Simulation summary

Q: What does PBEsol give for AlB<sub>2</sub>N<sub>3</sub> (space group P-4m2) (biaxially strained by +1% in the (001) plane)?
A: The calculated bandgap is 2.18 eV.